r²SCAN+U+rVV10 gives Ag₃MnBr₇ (Cm, no. 8) a mean Bader basin volume V_Bader of Ag of 20.4 Å³, a mean Bader basin volume V_Bader of Mn of 11.6 Å³ and a mean Bader basin volume V_Bader of Br of 34.7 Å³. r2SCAN gives Cu₄Te₃S (Pmn2₁, no. 31) a mean Bader basin volume V_Bader of Cu of 15.3 Å³, a mean Bader basin volume V_Bader of Te of 32.4 Å³ and a mean Bader basin volume V_Bader of S of 23.0 Å³.